| crystal | case | functional | remark | ΔrG(25 °C) [kJ/mol] |
|---|---|---|---|---|
| the aqueous reaction H2O + Sn(OH)3(OSnF2(OH)) → SnF2(OH)2 + Sn(OH)4 | undissociated molecules at 1 mol/L in pure water, no explicit solvent | LC-ωPBE-D3(BJ)/SMD//B3LYP-D4 | checked against only a few measurements | -13.9 |